compound, symmetry, method, O K-edge linear dichroism [Mb], redshift of the first oxygen K-edge peak from the conduction band onset by the Bethe-Salpeter equation [eV]
BaCaZr₂O₆, I4mm, BSE on r2SCAN, 1.43, 0.2
CePa₂O₇, Immm, BSE on r2SCAN, 0.61, -0.5
pre-perovskite PbTiO3, I4/m, BSE on r2SCAN, 0.56, 0.3
Sr₂CuO₂Br, R3̄m, BSE on r2SCAN, 1.60, 1.4